{"formula": "ZrPd4Pt4", "sg": "Cm", "xc": "AM05", "remark": "doubtful: it includes the strain energy of another functional's geometry", "mixing energy relative to ZrPt₈ and ZrPd₈ in the I4/mmm structure [meV atom⁻¹]": -19.41}
{"formula": "CdAlSbSe", "sg": "R3m", "xc": "DFT-PBEsol", "bulk modulus B [GPa]": 52}